Simulation summary

We ran r²SCAN on Sb at the Σ5 (210)[001] symmetric tilt grain boundary in fcc Cu (one solute atom per 0.86 nm²) (remark: not checked against measurements) and found that its surface binding energy of the solute relative to a substitutional site in bulk Cu, negative for binding, at the most stable site on either fracture surface is -2.38 eV.